compound & symmetry & theory & result \\
\hline
hexagonal LaPd3Pt2 & #191 & PET-OMat-S (machine-learned potential) & mean atomic volume 18.9 Å³/atom \\
B20 NiSi & - & rev-vdW-DF2 & density of states within about 0.4 eV of the Fermi energy 0.354 states/eV per atom \\